{"formula": "monoclinic Sr2Pd2Mn2SiGe3", "sg": "C2", "xc": "PET-OMat-S (machine-learned potential)", "volume [Å³ per atom]": 18.8}
{"formula": "InGa", "sg": "P4/mmm", "xc": "PBEsol", "formation energy [eV per atom]": 0.04}